When In6GaP4As3 (R3m) is calculated with DFT-r2SCAN, the formation energy is -0.4 eV per atom. In experiments on PbF2 (Fm-3m), the formation enthalpy is -676.13 kJ/mol (beta). When PbF2 (Fm-3m) is calculated with DFT-PBEsol, the formation energy is -2.4 eV per atom.